Compound; System; Functional; Remark; IAO partial charge on C in the ground state [e]
SiO2 on (11-20) 4H-SiC; "C atom (bonded to 4 Si at 1.85 to 1.94 Å; 2.9 Å from the defect's centre; 0.7 Å into the 4H-SiC from the interface) at an O vacancy (charge 0; 2.2 Å into the amorphous SiO2 from the interface) in a stack"; hybrid DFT (HSE06); one small model of the interface; -1.12